Computed values

gas-phase reaction TiCp2(OiPr)2 → TiCp2H(OiPr) + Me2CO | r2SCAN-D4//PBE0-D3(BJ) (remark: not checked against measurements) | heat of reaction at 298 K (ΔH, negative if exothermic) 133.1 kJ mol⁻¹
the gas-phase reaction Zn(OiPr)2 + HF → ZnF(OiPr) + iPrOH | CCSD(T)//PBE0-D3(BJ) (remark: not checked against measurements) | heat of reaction at 298 K (ΔH, negative if exothermic) -18.0 kJ mol⁻¹